Formula & Space group & Case & Method & Result \\
\hline
InGaS3 & Cmc21 & at 600 K & r2SCAN+rVV10 & median speed of the phonons responsible for heat conduction along the hardest heat-flow direction 1.6 km/s; median τ of heat-carrying phonons along the direction of lowest κ 42 ps \\
Pd3PtS4 & P42/m & - & HSE06 with spin–orbit coupling & σ$_{aa}$/τ at zero doping and T = 600 K 0.0038 ×10¹⁸ per Ω m s; σ$_{aa}$/τ at zero doping and T = 900 K 0.078 ×10¹⁸ per Ω m s; c-axis electrical conductivity per relaxation time σ/τ of the undoped material at 600 K 0.0070 ×10¹⁸ per Ω m s; c-axis electrical conductivity per relaxation time σ/τ of the undoped material at 900 K 0.15 ×10¹⁸ per Ω m s \\